Computed values

PBE0-D3(BJ) run on gas-phase reaction [MoF4]2 → 2 MoF4 (remark: not checked against measurements; a ground state's spin is unsure) finished: 298 K dissociation enthalpy = 87.5 kJ/mol, reaction entropy ΔSr (298 K, 1 bar) = 176 J/(mol K)
r2SCAN+rVV10 run on bare Ru(0001), tetrakis(dimethylamido)titanium adsorbed on a full inhibitor layer of bis(dimethylamino)dimethylsilane (bound by SiMe2(NMe2)2 → SiC6H17N2* + ½ H2; 1.9 per nm²), 1.57 nm² cell finished: shortest titanium–hydrogen distance, from the molecule to an inhibitor = 3.12 angstrom, height of the precursor Ti atom above the topmost heavy atom of the undisturbed layer = 2.1 angstrom, adsorbate net charge from Bader analysis = 0.00 e
CCSD(T)//ωB97X-D3(BJ) run on the gas-phase ion-pair formation e⁻ + GeH3(iPr) → GeH2(iPr)⁺ + H⁻ + e⁻ (remark: not checked against measurements) finished: thermochemical threshold Eth(0 K) = 10.00 eV
r2SCAN+rVV10 run on wurtzite AlN with 12.5% Mg and 12.5% Hf on the cation sublattice, zero stress, one Al₃₆Mg₆Hf₆N₄₈ special quasirandom structure (SQS), single-domain (remark: not checked against measurements) finished: elastic constant C11 = 335 GPa, elastic constant C12 = 144 GPa, elastic constant C13 = 122 GPa, elastic constant C33 = 246 GPa, elastic constant C44 = 107 GPa
transition-state theory on HSE06-D3(BJ)//r2SCAN+rVV10 run on amorphous Al2O3 with 7.2 OH per nm², reaction C3H7Cl2OSi* + H2 → C3H8Cl2OSi + H* at a full inhibitor layer of trichloro(propyl)silane (bound by Si(nPr)Cl3 + H* → SiC3H7Cl2* + HCl; 2.7 per nm²), 1.11 nm² cell, gas at 10 Pa (remark: r2SCAN+rVV10 missed its lab check on layers' densities and losses; one patch of a glass that a learned potential made; the slab has a lower form; with estimated vibrations) finished: decadic logarithm of the rate coefficient in s⁻¹ for reaction out of the adsorbed state at 250 °C = -10.9
r2SCAN-D4//ωB97X-D3(BJ) run on gaseous NCl2⁺, singlet, cation of: nitrogen dichloride finished: singlet-to-triplet electronic energy change = 0.37 eV
r2SCAN+rVV10 run on Pca2₁ Hf₀.₅Zr₀.₅O₂ with Lu on 12.5% and Ta on 12.5% of the cation sites, fully relaxed at zero stress, one Hf₁₂Zr₁₂Lu₄Ta₄O₆₄ special quasirandom structure, uniform switching path that exchanges the polar and spacer layers (remark: this method missed its lab check; another path to the same state is lower; real films switch at far lower fields) finished: ideal coercive field from the steepest point of the switching energy profile, forward = 13.4 MV/cm, intrinsic switching field from the maximum slope of the energy path, backward = 14.0 MV/cm
r2SCAN+rVV10 run on substrate-free SnO₂ film (tetragonal rutile, P42/mnm) with (101) orientation and 5 layers of cations, adsorbate-free (remark: not checked against measurements) finished: cation layer 1–2 spacing (surface layer = 1, avg. of both sides) = 2.609 angstrom, cation layer 2–3 spacing (surface layer = 1, avg. of both sides) = 2.663 angstrom
HSE06 on r2SCAN geometries run on amorphous In-Ga-Zn-O (In:Ga:Zn = 2:1:2), O atom (bonded to 2 In and 2 Zn; 3.23 Å from the defect) at an O vacancy (charge 0; the missing O was bonded to 2 In and 2 Zn; nearest metals Zn at 1.6 Å, Zn at 1.7 Å, In at 1.9 Å, In at 2.6 Å and Ga at 3.4 Å) (remark: such values missed their lab check; a learned potential made the glass) finished: ¹⁷O QCC (C_Q) = 1.84 MHz
ωB97M-V//ωB97X-D3(BJ) run on the gas-phase dissociation Ga(CF3)2⁺ → Ga(CF3) + CF3⁺ (remark: not checked against measurements) finished: D(0 K) = 2.07 eV
transition-state theory on r2SCAN+rVV10 run on Al₂SiO₅ in non-crystalline form, reaction Si-O + H2O → Si-OH + H-O of one molecule with one Si-O bond, attack on the Si of one SiO4 unit, at a 1.61 Å bond selected for a low-lying product, leaving O shared by 1 Si and 1 Al at an angle of 113° (remark: not checked against measurements; a learned potential made the glass; other bonds change too; the search is unsure in glasses with a metal; the highest of 2 saddles; a higher saddle may lie on the way; no tunnelling or back reaction) finished: log10 of the reaction rate per bond in s⁻¹ at 400 °C, in equilibrium with the gas at 1 bar = -1.0, log10 of the reaction rate per bond in s⁻¹ at 900 °C, in equilibrium with the gas at 1 bar = 3.9
RPBE-D3//r2SCAN+rVV10 run on C₂H₂ on Si(100)(2×1) with a single OH and a single H on each dimer, the OH groups aligned on one side of the row, coverage 0.85 per nm², reacted: 2 of its C on 1 Si, inserted into a surface bond, and in the surface 1 Si-Si bond opened (remark: not checked against measurements; other products may be lower) finished: reactive chemisorption energy, gas-phase reference (negative = exothermic) = -1.92 eV
rev-vdW-DF2 run on gaseous Pd(acac)2, from the crystal with space group P21/c, 2 formula units per primitive cell finished: molecular dipole moment = 0.00 D, harmonic frequency of the softest vibrational mode = 35 cm^-1, average Pd–O bond length = 1.990 angstrom
r2SCAN+rVV10 run on a free-standing (110) film of 8 cation layers cut from monoclinic (P21/c) Hf0.5Zr0.5O2, Hf and Zr in alternate planes, with 1 × (O replaced by NH) on each face per 38 Å² cell (remark: not checked against measurements) finished: longitudinal surface stress along the 5.27 Å edge of the surface cell (negative if compressive) = -3.14 N/m, surface stress f⊥ (perpendicular to the 5.27 Å cell edge, positive for tension) = 1.48 N/m, magnitude of the surface shear stress along the 5.27 Å cell edge = 0.05 N/m
r2SCAN ΔSCF on r2SCAN+rVV10 geometries run on amorphous HfO2 with 6.7 F per nm², C atom (bonded to H and 2 C; one of 5 alike) of intact adsorbed aniline, coverage 0.84 per nm² (remark: not checked against measurements; one small patch, and a learned potential made the glass; the surface is metastable, as it has a lower form) finished: core-level C 1s binding-energy shift (relative to C bonded to H and 2 C in gaseous aniline, 1.39 and 1.39 Å from its heavy neighbours) = 0.66 eV, initial-state part of the C 1s shift (relative to C bonded to H and 2 C in gaseous aniline, 1.39 and 1.39 Å from its heavy neighbours) = 1.72 eV, final-state (screening) part of the C 1s shift (relative to C bonded to H and 2 C in gaseous aniline, 1.39 and 1.39 Å from its heavy neighbours) = -1.06 eV
HSE06 on r2SCAN geometries run on amorphous In-Ga-Zn-O (In:Ga:Zn = 1:3:2), In atom (bonded to 6 O; 3.89 Å from the defect) at an O vacancy holding two H (charge +2; as one H on metal and a hydroxyl; the missing O was bonded to 2 In and 1 Ga; nearest metals Ga at 1.9 Å, In at 2.1 Å, In at 2.2 Å, Ga at 3.2 Å and Ga at 3.2 Å) (remark: such values missed their lab check, which had only other elements; a learned potential made the glass) finished: ¹¹⁵In NMR quadrupolar coupling parameter C_Q = -282 MHz
r2SCAN run on tetragonal (P42/nmc) ZrO2, clamped to the polar phase's (111) plane at -2% biaxial strain, in its own lowest orientation (remark: the same calculation in r2SCAN+rVV10 missed its lab check) finished: ⟨ε^S⟩, static relative permittivity = 49.0, out-of-plane static permittivity at fixed strain, fourfold axis about 55° from the film normal = 67.0, lowest principal static κ at fixed strain = 17.5, intermediate principal static κ at fixed strain = 42.3, ε_max^S (static, largest principal value) = 87.1
HSE06 run on freestanding 1T-ZrSe₂ monolayer with one Au adatom (remark: not checked against measurements) finished: formation enthalpy of the neutral defect with respect to fcc Au = 1.64 eV
HSE06 on r2SCAN geometries run on amorphous In-Ga-Zn-O (In:Ga:Zn = 4:1:1), O atom (bonded to 3 In and 1 Zn; 3.63 Å from the defect) at interstitial H (charge -1; as a hydroxyl; nearest metals In at 2.3 Å, Zn at 2.4 Å, In at 2.5 Å, Zn at 2.5 Å and In at 2.7 Å) (remark: such values missed their lab check; a learned potential made the glass; it may ionize in a larger cell; metals trap two of the electrons, and in HSE06 such forms are almost never as stable as charge +1) finished: ¹⁷O QCC (C_Q) = 3.29 MHz
r2SCAN run on Mo substituting for Si at the coincidence interface of tetragonal MoSi2(110) with Ti-terminated TiN(111), most stable site, one antisite atom per 0.71 nm², matched at 4:9 surface cells, rotated by 0.1°, TiN strained by 0.9% and 0.6% (remark: an idealized interface, with no sites tried inside the TiN) finished: Voronoi atomic volume of the antisite Mo atom = 14.6 Å3
PBEsol on HSE06 geometries run on β-Si3N4 (P63/m), vacancy of Si next to interstitial O, charge +3, spin 1/2, about C1 symmetry, nucleus: Si with 4 N at 1.72 to 1.83 Å, 2.74 Å from the atom with the most spin finished: spin density integrated over the atom's Voronoi cell = 0.012 electrons
DD-r2SCAN run on indium gallium zinc oxide (#10), substitutional Al impurity at the Zn site complexed with an O monovacancy, cations ordered, O site, first shell of 2 Ga + 2 Zn with mean distance 2.03 Å, m_tot = 1 μB at q = +2 and 0 μB at q = +1, metastable (not lowest-energy) state at q = +2 (remark: one charge is never the lowest (negative U); the pair isn't bound at some charges; such values missed their lab check) finished: PL FWHM (0 K, electron capture, initial charge +2) = 0.41 eV, photoluminescence linewidth at 0 K for recombination of a valence-band hole with the defect in charge state +1 = 0.46 eV
TASK on r2SCAN geometries run on β-Ga₂O₃ (space group C2/m) doped with 3.2×10²¹ cm⁻³ Ge (8.33% substitution on the Ga sublattice), ordered array of neutral impurities, 4 nearest-neighbor O, pure host's r2SCAN lattice, local symmetry Cs, spin-orbit coupling neglected (remark: not checked against measurements; another form is close in energy, and other methods may prefer it) finished: Fermi level referenced to the CBM in the charged, jellium-compensated undoped cell with as many conduction electrons = 1.837 eV
optB88-vdW//rev-vdW-DF2 run on CH₃NHCH₂C* on Ni(111) (remark: the same calculation in rev-vdW-DF2 missed its lab check) finished: formation energy referenced to gas-phase CH₄, NH₃ and H₂ = 2.50 eV
B2GP-PLYP-D3(BJ)//ωB97X-D3(BJ) run on gaseous Ru(C6H6), name: (benzene)ruthenium (remark: the singlet is spin-contaminated, so the true gap is probably about twice this) finished: singlet energy relative to the triplet (without ZPE) = 0.32 eV
r2SCAN+rVV10 run on ZrO₂:Mg (6.25 cat%) in the monoclinic P21/c phase with compensating V_O on 3.12% of sites, Zr₃₀Mg₂O₆₂ SQS supercell, one configuration, matched to the polar phase's (001) plane at 0% biaxial strain, own lowest-energy orientation finished: Mg effective coordination number = 5.7, average bond length lav of Mg = 2.111 angstrom, Zr effective coordination number = 6.6, average bond length lav of Zr = 2.133 angstrom, O effective coordination number = 3.4, average bond length lav of O = 2.133 angstrom
rev-vdW-DF2 run on MoF₆* + BH₂* → MoF₅* + BH₂F* on Mo(110) (remark: this method missed its lab check; an adsorbed state has a lower form, perhaps behind a barrier; the path may rise further; a lower minimum lies just before the saddle; only an estimate, as no saddle converged; further bonds break past the saddle) finished: transition-state energy relative to the separately adsorbed reactants = 0.20 eV
one-shot HSE06 on r2SCAN+rVV10 orbitals and geometries run on anatase TiO₂ (112) (bulk I41/amd, free-standing slab, 6 cation layers), 4 H₂O adsorbed on each surface per 29 Å² cell (remark: not checked against measurements; some molecules are loosely bound and turn easily; sensitive to the arrangement of H; one-shot gaps come out too wide in this compound; the k-mesh can miss a band edge) finished: electron affinity averaged over both surfaces = 3.70 eV, calculated Eg (counting any surface states) = 4.30 eV
RPBE run on the asymmetric 94° grain boundary (-1 -2 1)/(-3 -2 5) in FeB-type TiSi (remark: not checked against measurements) finished: grain-boundary energy γGB = 1.36 J/m2
HSE06 on r2SCAN geometries run on amorphous In-Ga-Zn oxide (In:Ga:Zn = 1:2:1), O atom (bonded to 1 Ga and 2 Zn; 3.05 Å from the defect) at an O vacancy (charge 0; the missing O was bonded to 2 Ga and 1 Zn; nearest metals Ga at 1.5 Å, Ga at 1.6 Å, Zn at 2.1 Å, Zn at 3.4 Å and Ga at 3.5 Å) (remark: such values missed their lab check; a learned potential made the glass) finished: ¹⁷O QCC (C_Q) = 5.17 MHz
r2SCAN run on 4H-carborundum (#186), substitutional Ni impurity at the Si site, charge-state-specific ground-state geometry (remark: not checked against measurements) finished: acceptor ionization energy (0/1-) = 0.83 eV, pressure derivative of the (0/-1) level position above the valence-band maximum = 7 meV/GPa, d[EC − ε(0/-1)]/dP = -5 meV/GPa
PBEsol run on Σ21 (111) twist grain boundary in diamond-cubic C (remark: not checked against measurements; the cut leaves faces that lie above the crystal's plain ones) finished: W_sep (work of separation) = 7.95 J/m2